HSE06 on r2SCAN geometries predicts that an O atom (bonded to 1 Ga and 2 Zn; 3.36 Å from the defect) at an O vacancy holding one H (charge -1; as H on metal; the missing O was bonded to 4 Zn; nearest metals Zn at 1.4 Å, Zn at 1.6 Å, Zn at 1.8 Å, Zn at 2.2 Å and Zn at 3.6 Å) in amorphous oxide of Ga and Zn in the atomic ratio 1:5 (remark: such values missed their lab check; a learned potential made the glass; metals trap two of the electrons, and in HSE06 such forms are almost never as stable as charge +1) has a quadrupole coupling C_Q of ¹⁷O of 4.95 MHz.

r2SCAN+rVV10 predicts that the reaction Si-C + H2O → Si-OH + H-C of one molecule with one Si-C bond in organosilicate glass (SiCOH) with CH2 as a quarter of its bridges (modelled as Si32C16O48H32) (at one 1.86 Å bond picked as typical, with the attacked Si bonded to 2 O and 2 C, and the leaving C to 2 H and 2 Si at angles of 108°, 110° and 118° to the bond) (remark: this method missed its lab check on reaction energies; the glass is a bond-switching model) has a free energy of reaction (each gas at 1 bar, 25 °C) of 0.19 eV, a free energy of reaction (each gas at 1 bar, 400 °C) of 0.78 eV and a free energy of reaction (each gas at 1 bar, 900 °C) of 1.53 eV.

DFT (PBEsol) predicts that diffusion of Mg-site Ga via Mg vacancies in rock-salt MgO (path: the lowest for long-range travel, charge -1) (remark: a rival form or path lies close; not checked against measurements) has a migration volume (positive if pressure raises the barrier) of 4.0 Å³, a slope of the migration barrier with tensile biaxial strain in the (001) plane (minimum over orientations) of -116 meV/%, a slope of the migration barrier with tensile biaxial strain in the (001) plane (maximum over orientations) of -21 meV/%, a slope of the migration barrier with tensile strain under uniaxial stress along [110] (minimum over orientations) of -140 meV/% and a slope of the migration barrier with tensile strain under uniaxial stress along [110] (maximum over orientations) of 31 meV/%.

r2SCAN on r2SCAN+rVV10 geometries gives reacted Si2Cl6 (split into Cl5Si2 (on Co) and Cl (on Co and Si)) on clean Si-Co-Si trilayer-terminated CoSi2(111) (coverage 0.91 per nm²) (remark: other products may be lower) a work function with the adsorbate of 5.77 eV.

DFT (PBEsol) predicts that the A-type step on the (111) surface of Cu (Fm-3m, no. 225) (unreconstructed, one layer high, from the vicinal (112) surface with terraces 5.8 Å wide, for the Cu atom with 7 neighbours within 3.03 Å) has an outward displacement from the bulk site (normal to the vicinal surface) of -0.13 Å, a mean change in its bond lengths from the bulk of -1.9 % and a centre of its occupied d states (relative to the Fermi level) of -2.41 eV.

ωB97M-V//ωB97X-D3(BJ) gives the gas-phase dissociative ionization e⁻ + YH(OEt)2 → YH(OEt)⁺ + OEt + 2 e⁻ (remark: not checked against measurements; a structure keeps a stray imaginary mode) a thermochemical threshold energy at 0 K of 10.54 eV.

DFT (r2SCAN) predicts that solute Au atoms in TiC (Fm-3m, no. 225) (rich limits set by the pure elements or spontaneous vacancies, ignoring other compounds) (remark: not checked against measurements) has an equilibrium activation energy of diffusion as an interstitial, from its most stable site (Ti-rich) of 7.82 eV and an equilibrium activation energy of diffusion as an interstitial, from its most stable site (C-rich) of 7.02 eV.

LDA on r2SCAN+rVV10 geometries gives the 180° domain wall on the (11-20) plane in wurtzite Al0.667Yb0.333N (the armchair inversion boundary, one random arrangement of 240 sites) (remark: not checked against measurements) a wall energy of 223 mJ/m².

DFT (r2SCAN) gives polar orthorhombic (Pca21) ZrO2 with Ge on 6.25% of the cation sites (clamped to the polar phase's (001) plane at -1% biaxial strain, in its own lowest orientation, one quasi-random Zr30Ge2O64 cell) (remark: not checked against measurements) a shortest edge of the pseudocubic cell of 5.003 Å, a middle edge of the pseudocubic cell of 5.112 Å and a longest edge of the pseudocubic cell of 5.265 Å.

LAK + a wind-force scattering model gives the hop of a single In impurity into an adjacent W vacancy in W (Im-3m, no. 229) (2.74 Å jump with fractional vector 0.5, 0.5, 0.5) (remark: the same calculation in r2SCAN missed its lab check; the calculated sign isn't robust; its sign is often wrong in transition metals) an electron-wind coefficient K, the wind's effective charge times the resistivity (negative if pushed along the electron flow) (current along the jump) of 7 μΩ cm.

RPBE predicts that the Σ11 (110) twist grain boundary in bcc Mo (remark: the same calculation in r2SCAN missed its lab check) has a grain boundary energy of 0.985 J/m².

PBE0-D3(BJ)//ωB97X-D3(BJ) predicts that the gas-phase dissociative electron attachment e⁻ + GaO → Ga + O⁻ (remark: not checked against measurements) has a thermochemical threshold energy at 0 K of 2.67 eV.

harmonic transition-state theory on optB88-vdW//rev-vdW-DF2 predicts that the MoSi2(10-11) surface reaction CH2CCH* → CHCCH* + H* (hexagonal crystal structure, Si-terminated slab) (remark: the same calculation in rev-vdW-DF2 missed its lab check on barriers) has a log10 of the forward rate constant in s⁻¹ (200 °C) of 5.4, a log10 of the forward rate constant in s⁻¹ (300 °C) of 6.7, a log10 of the forward rate constant in s⁻¹ (400 °C) of 7.7 and a log10 of the backward rate constant in s⁻¹ (300 °C, per site at unit coverages) of 6.1.

PBEsol ΔSCF on r2SCAN+rVV10 geometries predicts that a surface Hf atom (bonded to 6 O, and to O of the adsorbate; 1.8 Å below the adsorbate-free surface's top heavy atom) beside intact adsorbed EtOH on hydroxyl-covered monoclinic HfO2(-111) with OH densities of 2.3 nm⁻² (terminal) and 2.3 nm⁻² (bridging) (coverage 0.76 per nm²) (remark: its lab check passed, but had no case like this; less sure for a transition metal in a compound) has a core-level Hf 4f7/2 binding-energy shift (relative to the substrate's own line) of 0.15 eV.

r2SCAN+rVV10 gives the reaction Si-C + H2O → Si-OH + H-C of one molecule with one Si-C bond in hydrogenated a-SiC containing 42 atom % H (Si40C44H60 supercell) (at one 1.92 Å bond picked for a low transition state, with the attacked Si bonded to 1 H and 3 C, and the leaving C to 4 Si at angles of 82°, 110° and 130° to the bond) (remark: the glass is a bond-switching model; rough, as the saddle's unstable mode wasn't resolved) a zero-point correction to the transition-state energy (relative to the free gas and the empty glass) of 0.06 eV.

RPBE on rescaled rev-vdW-DF2 geometries gives C_Si in the surface plane of C54-TiSi2(111) (Si termination) (axes a < b < c, C relaxes off the site) (remark: the same calculation in rev-vdW-DF2 missed its lab check on pure metals; the clean surface is partly reconstructed) a substitution energy (C taken from gaseous CH4 minus 2 H2, Si returned to solid Si) of 2.55 eV and a segregation energy (from the like site 4.4 Å deep, negative if this site is favored) of -1.65 eV.

transition-state theory on r2SCAN-D4//PBE0-D3(BJ) predicts that the gas-phase reaction InH2(OSiMe3) → InH + SiMe3(OH) (remark: not checked against measurements) has a log10 of the high-pressure rate constant in s⁻¹ (200 °C) of -5.0, a log10 of the high-pressure rate constant in s⁻¹ (300 °C) of -1.8 and a log10 of the high-pressure rate constant in s⁻¹ (400 °C) of 0.6.

HSE06-D3(BJ)//r2SCAN+rVV10 predicts that the reaction BCl3(g) + H* → BCl2* + HCl(g) (exchange with a surface group; the two bonds swap partners) at a surface Ge atom on H-passivated Ge(001)-(2×1) (2.56 nm² cell) (remark: not checked against measurements) has an activation barrier (from the adsorbed state) of 1.40 eV, a transition-state energy (relative to the separated reactants) of 0.97 eV, a reverse barrier (from the adsorbed products) of 0.83 eV and an overall barrier (largest rise from any state to a later one, desorption included) of 1.40 eV.

rev-vdW-DF2 predicts that the band of the N-H stretch of weakly hydrogen-bonded NH bonded to two Si (one mode per cell) at the reacting site before the step N-MoF5* + NH3 → N-MoF4(NH2)* + HF (earlier: MoF6 binds at N-H and loses F as HF; one surface proton had also moved) on (0001) surface of β-Si3N4 bearing 6.0 NH2 and 6.0 NH per square nanometer (1.5 nm² cell) (remark: not checked against measurements) has an infrared intensity (per cell, field normal to the surface) of 14 km/mol.

PBEsol ΔSCF on HSE06 geometries predicts that an Al atom (bonded to 6 O at 1.82 to 2.16 Å; 4.1 Å into the amorphous Al2O3 from the interface) in a stack of amorphous In3GaZn2O8 capped with amorphous Al2O3 (remark: atoms' shifts narrowly missed their lab check; one small model of the interface; the frozen core made Al's shifts 12% off in test molecules) has a core-level Al 2p binding-energy shift (relative to the mean line inside the amorphous Al2O3) of -0.02 eV, an initial-state part of the Al 2p shift (relative to the mean line inside the amorphous Al2O3) of 0.01 eV and a final-state (screening) part of the Al 2p shift (relative to the mean line inside the amorphous Al2O3) of -0.03 eV.

rev-vdW-DF2 predicts that solid Cu2(C6H8)(hfac)2 (C6H8 has SMILES C=CC#CCC) (molecular crystal, space group Aea2, 4 formula units per primitive cell, an ordered model of a disordered crystal) has a density of 2.048 g/cm³, a shortest lattice constant of 11.964 Å, a middle lattice constant of 13.228 Å and a longest lattice constant of 25.463 Å.

DFT (PBEsol) gives zinc blende Al0.75Sc0.25N with Zr on 18.8% of the cation sites and compensating vacancies on 6.25% of the cation sites (stress-free, one quasi-random Al24Sc12Zr9N48 cell) (remark: not checked against measurements) an energy relative to the wurtzite phase of 158.3 meV per formula unit.

r2SCAN+rVV10 with PBEsol's Born charges and ε∞ predicts that a rocksalt MgO/BeO (110) superlattice (7 and 1 cation planes in turn, stress-free, space group Pm, pseudocubic axes a ≤ b, single domain at 0 K and fixed strain) (remark: not checked against measurements; r2SCAN+rVV10 misses the rise in permittivity seen in real (Be,Mg)O films) has a permittivity between fields of ±1 MV/cm (normal to the layers) of 8.90, a polarization induced by 1 MV/cm (normal to the layers) of 0.70 μC/cm² and an energy density stored at 1 MV/cm (normal to the layers) of 0.35 J/cm³.

ωB97M-V//r2SCAN+rVV10 with a CCSD(T) cluster correction predicts that the etch step (*Si)3SiH + H2O(g) + NH3(g) → (*Si)3Si(OH) + H2(g) + NH3(g) (H2O replacing H, with NH3 as the proton's relay) on Si(111) terminated with one H per outermost Si atom (1.15 nm² cell) (remark: not checked against measurements) has a co-adsorption energy of both molecules before reaction (negative if bound) of -0.52 eV, a reaction energy (from the separated reactants to the separated products) of -0.53 eV, a reaction energy (from the separated reactants to the adsorbed products, before desorption) of -0.76 eV and a desorption energy of both gaseous products of 0.24 eV.

harmonic transition-state theory on rev-vdW-DF2 predicts that *CH3CCHCCH2 → *CH2CCHCCH2 + *H on the Al/Rh-terminated RhAl(110) facet (remark: this method missed its lab check on barriers) has a log10 of the forward rate constant in s⁻¹ (200 °C) of 9.6, a log10 of the forward rate constant in s⁻¹ (300 °C) of 10.1, a log10 of the forward rate constant in s⁻¹ (400 °C) of 10.5 and a log10 of the backward rate constant in s⁻¹ (300 °C, per site at unit coverages) of 8.4.

LAK predicts that H_i in a supercell of amorphous Al2O3 between TiN(001) electrode slabs (7.4 Å from the electrode's outer plane at interface 1, in the amorphous Al2O3, 8.6×10¹³ per cm²) (remark: one site in one model; includes a wider rearrangement of the stack; only one void was searched; not checked against measurements) has a formation energy at the electrode's Fermi level (against H2 molecules) of -0.46 eV.

B2GP-PLYP-D3(BJ)//ωB97X-D3(BJ) gives the gas-phase dissociative electron attachment e⁻ + AlH2(hmds) → AlH(hmds)⁻ + H (hmds: bis(trimethylsilyl)amido) (remark: not checked against measurements) a thermochemical threshold energy at 0 K of 2.31 eV.

r2SCAN on r2SCAN+rVV10 geometries gives polar orthorhombic Pca2₁ HfO2 with La on an Hf site paired with a vacant O site at the 180° domain wall on (100) (with the tetragonal pattern reversed and the polar layers in register, charge +1, defect at (0, 0, 0) and (0.25, -0.25, 0.25) of the non-polar parent's cell, 3-fold O site, one defect per 51 Å² of wall) (remark: not checked against measurements; the defect's form is only metastable; uncorrected for its images' field, which can attract the wall) a size of its energy difference between the two domains of 0.013 eV.

transition-state theory on r2SCAN-D4//PBE0-D3(BJ) predicts that the gas-phase reaction Sb(NMe2)3 + NH3 → Sb(NH2)(NMe2)2 + HNMe2 (remark: not checked against measurements; the barrier from the reactants' complex may be much higher) has a log10 of the rate per molecule in s⁻¹ under 100 Pa of the co-reactant (200 °C) of -4.6, a log10 of the rate per molecule in s⁻¹ under 100 Pa of the co-reactant (300 °C) of -3.4 and a log10 of the rate per molecule in s⁻¹ under 100 Pa of the co-reactant (400 °C) of -2.5.

r2SCAN+rVV10 predicts that fluorinated β-Ga2O3(010), θ(F) = 11.6 nm⁻² (1.37 nm² cell) (remark: the surface is metastable, as it has a lower form) has a highest occupied level of the slab (relative to vacuum) of -8.92 eV and a lowest unoccupied level of the slab (relative to vacuum) of -5.59 eV.

transition-state theory on rev-vdW-DF2 with r2SCAN+rVV10's prefactor gives a single Au adatom on clean NiSi(010) (Pnma setting with b as the shortest axis) (remark: the same calculation in r2SCAN+rVV10 missed its lab check on barriers; the thin slab distorts; the surface is metastable, as it has a lower form; only a scale, as the barrier is under 3 kT) a rate per path of hopping in the easiest direction (400 °C) of 1.3e+11 s⁻¹.

r2SCAN-D4//ωB97X-D3(BJ) gives the gas-phase dissociative ionization e⁻ + TaCl4(StBu) → TaCl3(StBu)⁺ + Cl + 2 e⁻ (remark: not checked against measurements) a thermochemical threshold energy at 0 K of 10.13 eV.